formula	symmetry	case	functional	remark	E_vac − E_VBM (semilocal DFT) [eV]	CBM depth below vacuum (semi-local functional) [eV]
hexagonal La2O2S	P-3m1	(01-11) surface	r²SCAN	-	5.26	1.88
BeGeLi2Se4(100) slab	I-4, No. 82	against: water	r²SCAN+rVV10	a learned potential puts a cut that couldn't be used 0.05 J/m² lower	6.44	4.18
Cd2GeS4(101) slab	I-42m, No. 121	-	r²SCAN+rVV10	-	6.77	4.24
NaBa2PI2	P-3m1	(0001) surface	r²SCAN+rVV10	-	2.86	1.17
B26Be2HfMg3(001) slab	P-1, No. 2	-	r²SCAN	the crystal distorts in a learned potential	4.19	3.35
AsCs2PSi(001) slab	C2/m, No. 12	-	r²SCAN+rVV10	about 0.6 eV less on a face of like energy	2.05	0.56
B3O9SbZn2(100) slab	C2/c, No. 15	-	r²SCAN+rVV10	-	7.67	4.62
Cl2Sr4Te3(0001) slab	P-3m1, No. 164	-	r²SCAN+rVV10	-	5.33	2.92